Ti<sub>3</sub>ZrHf<sub>2</sub>Y<sub>2</sub> [Fmm2, orthorhombic] / PW91 (remark: doubtful: it includes the strain energy of another functional's geometry) / ΔH<sub>mix</sub> relative to YHfZr<sub>2</sub> (Pmm2) and YHfTi<sub>2</sub> (Pmm2): -13.51 meV atom⁻¹